First-principles data

[rev-vdW-DF2//r²SCAN+rVV10] aniline adsorbed on bare Ge(111), with adatoms and rest atoms (2×2), coverage 0.60 × 10¹⁴ cm⁻², molecular state (remark: the same calculation in r2SCAN+rVV10 missed its lab check; a bond of the surface opens): adsorption energy (negative if bound) = -0.67 eV
[r²SCAN + T-matrix and Boltzmann transport] bixbyite In₂O₃, Ni-for-In substitution, S₆-symmetric In site, charge -1, 2 unpaired electrons, free-carrier scattering excluded, 1×10²⁰ defects cm⁻³ (remark: this method missed its lab check on dopants that give free carriers; the defect's scattering is probably a little low; leaves out scattering by the defect's spin or reorientation): mean phonon-defect scattering rate from the force-constant change alone (0.5 THz) = 0.0036 ns⁻¹, mean phonon-defect scattering rate from the force-constant change alone (1 THz) = 0.062 ns⁻¹, mean phonon-defect scattering rate from the force-constant change alone (1.5 THz) = 0.35 ns⁻¹, mean phonon-defect scattering rate from the force-constant change alone (2 THz) = 1.2 ns⁻¹, mean phonon-defect scattering rate from the force-constant change alone (3 THz) = 13 ns⁻¹, mean phonon-defect scattering rate from the force-constant change alone (4 THz) = 17 ns⁻¹
[DFT-HSE06] wurtzite InN in P6₃mc, #186, Ir-for-In substitution: distance from the Ir atom to its nearest neighbour, N (charge +2) = 1.93 Å, displacement of the Ir atom from the lattice site (charge +2) = 0.05 Å
[DFT-r2SCAN] one excess Ge atom in amorphous Si-rich silicon nitride (SiN) hydrogenated to 13 at.% H, charge state 0, averaged over cells (remark: not checked against measurements; the glass is a bond-switching model): barrier to migrate 10 Å from its lowest site = 3.45 eV
[optB88-vdW//rev-vdW-DF2] the reaction AlH2(acac)* → AlH2* + acac* on Al/Cu-terminated η2-CuAl(001) (axes b < c < a), acac: acetylacetonate (remark: this method puts whole depositions too far uphill): reaction energy (each species adsorbed separately) = 0.99 eV
[transition-state theory on HSE06-D3(BJ)//r²SCAN+rVV10 with a ωB97M-V cluster correction] SiO₂(101) (α-cristobalite, 4.9 single silanols/nm²), reaction O-AlMe(OiPr)* + N2H4 → O-Al(OiPr)(NHNH2)* + CH4 (co-reactant's ligand exchange; following O-H* + AlMe2(OiPr) → O-AlMe(OiPr)* + CH4; the grafted Al is bonded to one O and one OH of the surface), 1.63 nm² supercell (remark: r2SCAN+rVV10 missed its lab check on barriers): log10 of the rate constant of crossing the barrier in s⁻¹ (from the adsorbed state, 300 °C) = -0.8, log10 of the rate constant of crossing the barrier in s⁻¹ (from the adsorbed state, 400 °C) = 1.2
[LAK ΔSCF on r²SCAN geometries] TiN(111)/Hf₀.₅Zr₀.₅O₂ (orthorhombic)/TiN(111) + 5.6 O/nm², O atom (bonded to 2 Ti at 2.02 Å and 2 Zr at 2.08 to 2.80 Å; 2.3 Å from the defect's centre; 1.4 Å outside the electrode's outer plane that the polarization points away from) at interstitial F (2.1 Å into the orthorhombic Hf0.5Zr0.5O2 from the electrode's outer plane that the polarization points away from) in a stack (remark: atoms' shifts narrowly missed their lab check; one small model of the interface; the oxide has a head-to-head domain wall): core-level O 1s binding-energy shift (relative to the same atom without the defect) = -0.75 eV
[HISS] an O vacancy with added N near the interface of SiO2 on GaN(1-100), 0.7 Å into the amorphous SiO2 from interface 1 (remark: one site in one model; shallow levels aren't counted; the defect moves or rebonds away from this site; includes a wider rearrangement of the stack): stable charge with the Fermi level at the VBM of GaN = 2 e, stable charge with the Fermi level at the CBM of GaN = -1 e
[DD-PBE0 on HSE06 geometries] cubic Y₂O₃ in Ia-3, #206, Zr-Zr pair (Zr_Y–Zr_Y), charge -1, spin 1/2, on the Y site with 6 O at a mean 2.28 Å and the Y site with 6 O at a mean 2.28 Å, about C1 symmetry, nucleus: O with 1 Zr at 2.16 Å and 3 Y at 2.25 to 2.32 Å, 2.16 Å from the atom with the most spin: isotropic ¹⁷O hyperfine coupling a = -6.82 MHz, axial ¹⁷O hyperfine coupling b (A∥ = a + 2b) = -3.73 MHz, quadrupole coupling eQVzz/h of ¹⁷O = -0.84 MHz, net spin on the atom (in its Voronoi cell) = 0.059 electrons
[DFT-r2SCAN] Be in P6₃/mmc, #194, pure shear stress on the (0001) plane in the [1-100] direction: volume change (at 14.9% shear strain) = 0.5 %, volume change (at 15.8% shear strain) = 0.5 %, volume change (at 17.5% shear strain) = 0.5 %
[DFT-r2SCAN] periclase (MgO), B-for-O substitution (remark: the spin is unsure): local moment on the B atom (charge +4, in its PAW sphere) = 0.00 μB
[RPBE//rev-vdW-DF2] reaction SiH4* → SiH3* + H* on Si-terminated C54-TiSi2(111) precovered with 3.9 (Cp) per nm², surface cell area 1.82 nm² (remark: the layer has a lower arrangement that the search missed; the saddle has no imaginary mode on a rigid slab; the barrier may be too low, as DFT didn't follow the whole path): energy of the transition state relative to the gas-phase reactant = 1.75 eV
[DFT-r2SCAN] Nb on W's site in amorphous W4N, mean over sites (remark: not checked against measurements; a learned potential made the glass; only 2 sites gave a value; sites were chosen for an easy hop of the host's atom): binding energy to a neighbouring W vacancy (positive if they attract) = 0.16 eV, activation energy of the vacancy hop relative to W's own (barrier difference less binding) = -0.80 eV
[DFT-r2SCAN] a-Ga-Zn-O (cation ratio Ga:Zn = 5:1), O atom (bonded to 2 Ga and 1 Zn; 3.94 Å from the defect) at an O vacancy holding two H (charge +2; as one H on metal and a hydroxyl; the missing O was bonded to 3 Ga; nearest metals Ga at 1.8 Å, Ga at 2.0 Å, Ga at 2.2 Å, Ga at 3.1 Å and Zn at 3.6 Å) (remark: not checked against measurements; a learned potential made the glass; without the cell's charged background, about 0.2 eV higher per unit of positive charge; with the core hole its sign may differ): initial-state O 1s binding-energy shift (relative to its element's mean in the defect-free film) = 0.02 eV, initial-state O 1s binding-energy shift (relative to the same atom without the defect) = -0.04 eV
[DFT-r2SCAN] Ta at the Σ9 (114)[1-10] symmetric tilt grain boundary in fcc Ir, substituting on the most open Ir site, one solute atom per 1.25 nm² (remark: this method missed its lab check): segregation energy from a substitutional site in bulk Ir (negative if bound) = -0.55 eV
[DFT-r2SCAN] In and La co-doped wurtzite AlN (16.7% and 16.7% of cation sites, respectively), σ = 0, Al₃₂In₈La₈N₄₈ SQS (one configuration), homogeneous P reversal, wurtzite → h-BN-like → inverted wurtzite (remark: the same calculation in r2SCAN+rVV10 missed its lab check; real films switch at far lower fields): intrinsic coercive field from the path's steepest slope (forward) = 32.9 MV/cm, intrinsic coercive field from the path's steepest slope (backward) = 37.8 MV/cm